First-principles data

Calculations on CdFe2N4Si (Pmn21, No. 31) with r2SCAN yield an E_form of -0.4 eV/atom.
With r2SCAN, we obtain for ClIrTe (P3m1, No. 156) an E_form of -0.5 eV/atom.
Calculations on thiodithiazyl dichloride (N2S3Cl2) (P21, No. 4) with r2SCAN+D4 yield an E_form of 0.2 eV/atom.
Calculations on HfReW (Imma, No. 74) with r2SCAN yield an E_form of -0.3 eV/atom.